Calculated properties

| compound | space group | theory | remark | result |
|---|---|---|---|---|
| RbLiS2O7 | P-1 | r2SCAN | - | hole self-trapping energy 0.985 eV; hole polaron level above the VBM 2.52 eV |
| Ho2CF2 | P-3m1, trigonal | r2SCAN+rVV10 | no self-trapped carrier was found | hole self-trapping energy 0.00 eV |